Simulation summary

| Crystal | Symmetry | Case | Method | Remark | Overall reaction energy per atom removed [eV] |
|---|---|---|---|---|---|
| fluorinated monoclinic HfO2(-111) surface at a F coverage of 18.3 nm⁻² | - | reaction Hf* + 4 F* + C2H6(g) → Hf vacancy + HfF3(C2H5)(g) + HF(g) at a top Hf atom (originally bonded to 6 F; already out on the surface, 6.3 Å from its lattice site), in a rebuilt form of the surface, 1.31 nm² cell | rev-vdW-DF2//r2SCAN+rVV10 | r2SCAN+rVV10 missed its lab check on which materials etch; the surface has many rebuilt forms, and lower ones may exist; the surface is metastable, as it has a lower form | 4.29 |
| amorphous HfF4 | - | reaction Hf* + 4 F* + 4 SiH4(g) → Hf vacancy + HfH4(g) + 4 SiH3F(g) at a top Hf atom (originally bonded to 6 F), 1.39 nm² cell | rev-vdW-DF2//r2SCAN+rVV10 | r2SCAN+rVV10 missed its lab check on which materials etch; one site of one small amorphous model | 7.24 |
| α-AlF3(01-12) at its sixfold site | - | reaction Al* + 3 F* + 2 H(Me2amd)(g) → Al vacancy + AlF(Me2amd)2(g) + 2 HF(g) (Me2amd = N,N'-dimethylacetamidinate) at a top Al atom (originally bonded to 6 F), 1.92 nm² cell | ωB97M-V//r2SCAN+rVV10 | r2SCAN+rVV10 missed its lab check on which materials etch | 5.74 |
| β-ZrF4 (100) surface | - | reaction Zr* + 4 F* + 2 NMe3(g) → Zr vacancy + ZrF4(NMe3)2(g) at a top Zr atom (originally bonded to 6 F), 1.54 nm² cell | ωB97M-V//r2SCAN+rVV10 | not checked against measurements | 1.28 |
| bulk CuBr | F-43m | etch reaction CuBr(s) + TMEDA(g) → CuBr(TMEDA)(g) (TMEDA = tetramethylethylenediamine) | rev-vdW-DF2//r2SCAN+rVV10 | only r2SCAN+rVV10 has a lab check's verdict | 0.15 |
| fluorinated (111) surface of cubic bixbyite In2O3, 3.4 F atoms/nm² | - | reaction In* + 3 F* + 2 NH3(g) → In vacancy + InF(NH2)2(g) + 2 HF(g) at a top In atom (originally bonded to 3 O and 3 F), 1.78 nm² cell | r2SCAN+rVV10 | this method missed its lab check on which materials etch | 7.52 |
| HfF4 (bulk) | C2/c | etch reaction HfF4(s) + 2 Hdmae(g) → HfF2(dmae)2(g) + 2 HF(g) (dmae = 2-dimethylaminoethoxide) | HSE06-D3(BJ)//r2SCAN+rVV10 | only r2SCAN+rVV10 has a lab check's verdict | 2.10 |
| NiF2 (bulk) | P42/mnm | etch reaction NiF2(s) + 2 HI(g) → NiI2(g) + 2 HF(g) | r2SCAN+rVV10 | - | 1.89 |
| ScF3(100) (6-fold coordinated site) | - | reaction Sc* + 3 F* + SiBr4(g) → Sc vacancy + ScF2Br(g) + SiFBr3(g) at a top Sc atom (originally bonded to 6 F), 1.62 nm² cell | rev-vdW-DF2//r2SCAN+rVV10 | r2SCAN+rVV10 missed its lab check on which materials etch; includes a rearrangement of the surface; the vacancy's form may be peculiar to r2SCAN+rVV10 | 4.00 |
| bulk CuCl | F-43m | etch reaction CuCl(s) + HNMe2(g) → Cu(NMe2)(g) + HCl(g) | HSE06-D3(BJ)//r2SCAN+rVV10 | only r2SCAN+rVV10 has a lab check's verdict | 4.19 |
| (0001) surface of fluorinated α-Al2O3, 10.2 F atoms/nm² | - | reaction Al* + 3 F* + SiCl4(g) → Al vacancy + AlF2Cl(g) + SiFCl3(g) at a top Al atom (originally bonded to 3 F and 3 O), in a rebuilt form of the surface, 1.37 nm² cell | rev-vdW-DF2//r2SCAN+rVV10 | r2SCAN+rVV10 missed its lab check on which materials etch; the surface has many rebuilt forms, and lower ones may exist | 3.84 |
| 5-coordinated surface site of GaF3 (01-12) | - | reaction Ga* + 3 F* + CH3CN(g) → Ga vacancy + GaF3(CH3CN)(g) at a top Ga atom (originally bonded to 5 F), 2.01 nm² cell | HSE06-D3(BJ)//r2SCAN+rVV10 | not checked against measurements | 3.03 |
| PbF2 (bulk) | Fm-3m | etch reaction PbF2(s) + PMe3(g) → PbF2(PMe3)(g) | RPBE//r2SCAN+rVV10 | only r2SCAN+rVV10 has a lab check's verdict | 0.81 |
| MgCl2 (10-14) | - | reaction Mg* + 2 Cl* + 2 CH3COOH(g) → Mg vacancy + Mg(CH3COO)2(g) + 2 HCl(g) at a top Mg atom (originally bonded to 5 Cl), 1.56 nm² cell | rev-vdW-DF2//r2SCAN+rVV10 | r2SCAN+rVV10 missed its lab check on which materials etch | 2.58 |
| fluorinated rutile SnO2(110) (9.3 F/nm²) | - | reaction Sn* + 4 F* + 3 HNMe2(g) → Sn vacancy + SnF(NMe2)3(g) + 3 HF(g) at a top Sn atom (originally bonded to 5 O and 1 F), 1.29 nm² cell | RPBE//r2SCAN+rVV10 | r2SCAN+rVV10 missed its lab check on which materials etch; sensitive to the slab's thickness | 4.58 |
| NiCl2(10-14) with one added NiCl2 unit | - | reaction Ni* + 2 Cl* + 2 CH3OH(g) → Ni(OCH3)2(g) + 2 HCl(g) at the added Ni atom (originally bonded to 4 Cl), 1.44 nm² cell | rev-vdW-DF2//r2SCAN+rVV10 | r2SCAN+rVV10 missed its lab check on which materials etch; its electronic state is in doubt | 2.14 |
| CuCl2 (bulk) | C2/m | etch reaction CuCl2(s) + Hdmae(g) → CuCl(dmae)(g) + HCl(g) (dmae = 2-dimethylaminoethoxide) | rev-vdW-DF2//r2SCAN+rVV10 | only r2SCAN+rVV10 has a lab check's verdict | 1.43 |
| CaF2 (bulk) | Fm-3m | etch reaction CaF2(s) + pyridine(g) → CaF2(py)(g) (py = pyridine) | HSE06-D3(BJ)//r2SCAN+rVV10 | only r2SCAN+rVV10 has a lab check's verdict | 3.45 |
| LiF (bulk) | Fm-3m | etch reaction LiF(s) + N2H4(g) → LiF(N2H4)(g) | rev-vdW-DF2//r2SCAN+rVV10 | only r2SCAN+rVV10 has a lab check's verdict | 1.74 |
| ZnF2(110) | - | reaction Zn* + 2 F* + NMe3(g) → Zn vacancy + ZnF2(NMe3)(g) at a top Zn atom (originally bonded to 5 F), 1.65 nm² cell | rev-vdW-DF2//r2SCAN+rVV10 | not checked against measurements | 2.14 |
| α-PdCl2 (110) | - | reaction Pd* + 2 Cl* + CH3OH(g) → Pd vacancy + PdCl(OCH3)(g) + HCl(g) at a top Pd atom (originally bonded to 4 Cl), 1.55 nm² cell | r2SCAN+rVV10 | this method missed its lab check on which materials etch | 5.75 |
| YF3(010) with one added YF3 unit | - | reaction Y* + 3 F* + 2 HCl(g) → YFCl2(g) + 2 HF(g) at the added Y atom (originally bonded to 6 F), 1.66 nm² cell | r2SCAN+rVV10 | this method missed its lab check on which materials etch | 3.53 |
| a-SiO2 with 1.4 free OH/nm² | - | reaction Si* + 4 CH3OH(g) → Si vacancy holding 4 H + Si(OCH3)4(g) at a top Si atom (originally bonded to 4 O), 1.45 nm² cell | HSE06-D3(BJ)//r2SCAN+rVV10 | r2SCAN+rVV10 missed its lab check on which materials etch; a state may be metastable; another Si also takes a fifth neighbour, which the equation doesn't show; one patch of a glass that a learned potential made; the site is in a strained three-membered ring; the surface is metastable, as it has a lower form | -2.43 |
| MnCl2 (bulk) | R-3m | etch reaction MnCl2(s) + 2 N2H4(g) → MnCl2(N2H4)2(g) | RPBE//r2SCAN+rVV10 | only r2SCAN+rVV10 has a lab check's verdict | -0.62 |